## La2SiO5 in C2/c
r²SCAN results
mass-specific heat capacity at 300 K: 0.392 J g⁻¹ K⁻¹

## PbZnCa in P6_3mc, hole carriers
HSE06 + spin-orbit coupling results
S at carrier concentration 1e+18 cm⁻³ and T = 600 K: -42 μV K⁻¹
S at carrier concentration 1e+19 cm⁻³ and T = 600 K: -42 μV K⁻¹
S at carrier concentration 1e+20 cm⁻³ and T = 600 K: -38 μV K⁻¹
S at carrier concentration 1e+21 cm⁻³ and T = 600 K: 21 μV K⁻¹

## AgYSrSe3 in Cmcm
r2SCAN + spin-orbit coupling results
electrical conductivity per relaxation time σ/τ of the undoped material at 900 K: 0.00017 ×10¹⁸ per Ω m s

## SiTe in Cm
HSE06 + spin-orbit coupling results
intrinsic conductivity normalised by the scattering time τ along the axis of highest σ at 600 K: 0.0033 ×10¹⁸ per Ω m s
intrinsic conductivity normalised by the scattering time τ along the axis of highest σ at 900 K: 0.12 ×10¹⁸ per Ω m s
undoped electrical conductivity normalised by relaxation time τ (second principal axis, 600 K): 0.00092 ×10¹⁸ per Ω m s
undoped electrical conductivity normalised by relaxation time τ (second principal axis, 900 K): 0.033 ×10¹⁸ per Ω m s
σ/τ (no doping, third principal direction, T = 600 K): 0.00022 ×10¹⁸ per Ω m s
σ/τ (no doping, third principal direction, T = 900 K): 0.0080 ×10¹⁸ per Ω m s